HSE06 gives the N 1s core level of monoclinic yttrium carbodiimide (C2/m) a binding energy from the valence band top of 395.64 eV.

r2SCAN predicts that cubic La3Al5S12 (Ia-3d) (at 600 K) has a median free path (heat carriers) of 46 nm, a median speed (heat carriers) of 3.0 km/s and a median lifetime (heat carriers) of 13 ps.

r2SCAN + SOC gives electrons in MgMo3S4 (P-1) (remark: The undoped crystal's own electrons and holes change the coefficient by 10 μV/K or more up to 10¹⁸ per cm³ at 900 K, and the second set's often at heavier doping and lower temperature too. Those values hang on the gap, and on giving electrons and holes the same relaxation time. r2SCAN usually makes a gap too narrow. HSE06 gives these bands a gap of 1.89 eV) a Seebeck coefficient at 900 K (doping 1e+18 per cm³) of -719 μV/K, a Seebeck coefficient at 900 K (doping 1e+19 per cm³) of -548 μV/K, a Seebeck coefficient at 900 K (doping 1e+20 per cm³) of -351 μV/K and a Seebeck coefficient at 900 K (doping 1e+21 per cm³) of -157 μV/K.

r2SCAN+U predicts that farringtonite-type cobalt phosphate (P2_1/c) has an energy above hull of 0.0 meV/atom and a density of 3.80 g/cm³. In experiments on Co3(PO4)2 (P21/c), the density is 3.8 g/cm³ (monoclinic).

r2SCAN+U gives FeCO3 (C2/c) (at 600 K) a lattice thermal conductivity of 3.8 W/(m K), an isotopically pure lattice thermal conductivity of 3.8 W/(m K), a lattice thermal conductivity in 100 nm grains of 3.4 W/(m K), a lattice thermal diffusivity of 1.1 mm²/s, an isochoric heat capacity of 3.50 MJ/(m³ K) and a heat capacity weighted anharmonic linewidth percent of frequency of 3.4.

r2SCAN gives tetragonal Nb2Co2GaSb (I-42d) a largest shear thickness coupling k2 of 3.8 %, a largest clamped film e31f of 1.23 C/m² and a largest harvesting figure of 5.0 GPa.

r2SCAN gives chalcopyrite zinc silicon arsenide (at 600 K) a lattice thermal conductivity (a) of 10 W/(m K), a lattice thermal conductivity (b) of 10 W/(m K) and a lattice thermal conductivity (c) of 9.4 W/(m K).

r2SCAN gives tetragonal Ag2AlBO4 (I-4) (at 600 K) a lattice thermal conductivity of 1.6 W/(m K), an isotopically pure lattice thermal conductivity of 1.7 W/(m K), a lattice thermal conductivity in 100 nm grains of 1.6 W/(m K), a lattice thermal diffusivity of 0.49 mm²/s, an isochoric heat capacity of 3.39 MJ/(m³ K) and a heat capacity weighted anharmonic linewidth percent of frequency of 7.6.

HSE06 + SOC gives orthorhombic BaInAsO (Pmc2_1) a undoped Seebeck coefficient (a, 600 K) of -896 μV/K, a undoped Seebeck coefficient (a, 900 K) of -646 μV/K, a undoped Seebeck coefficient (b, 600 K) of -861 μV/K, a undoped Seebeck coefficient (b, 900 K) of -637 μV/K, a undoped Seebeck coefficient (c, 600 K) of 652 μV/K and a undoped Seebeck coefficient (c, 900 K) of 504 μV/K.

r2SCAN predicts that Ba3(PO4)2 (R-3m) (at 600 K) has a lattice thermal conductivity within one 100 nm grain (a) of 0.91 W/(m K), a lattice thermal conductivity within one 100 nm grain (b) of 0.91 W/(m K) and a lattice thermal conductivity within one 100 nm grain (c) of 1.1 W/(m K).

r2SCAN+rVV10 predicts that PrBr3 (P63/m) (at 300 K) has a lattice thermal conductivity (a) of 1.4 W/(m K), a lattice thermal conductivity (b) of 1.4 W/(m K) and a lattice thermal conductivity (c) of 2.8 W/(m K).

r2SCAN gives triclinic K2Mg(H2P2O7)2·2H2O (P-1) a static permittivity of 5.5.